Computed values

crystal	space group	system	method	remark	isotropic ⁶⁹Ga hyperfine coupling a [MHz]	axial ⁶⁹Ga hyperfine coupling b (A∥ = a + 2b) [MHz]
wurtzite GaN	P63mc	pair made of Fe substituting for Ga and In substituting for Ga (FeGa–InGa), charge +1, spin 2, about Cs symmetry, nucleus: Ga with 4 N at 1.93 to 1.96 Å, 3.22 Å from the atom with the most spin, mean of 2 alike	r2SCAN on HSE06 geometries	the isotropic part lacks core polarization; in a test radical the isotropic part was over 25% off the all-electron value	12.0	1.56
monoclinic Ga2O3	-	pair made of Al substituting for Ga and Mg substituting for Ga (AlGa–MgGa), charge +1, spin 1, on the Ga site with 6 O at a mean 2.00 Å and the Ga site with 6 O at a mean 2.00 Å, about C1 symmetry, nucleus: Ga with 4 O at 1.80 to 1.93 Å, 3.63 Å from the atom with the most spin	r2SCAN on HSE06 geometries	the isotropic part lacks core polarization; in a test radical the isotropic part was over 25% off the all-electron value	-38.3	0.96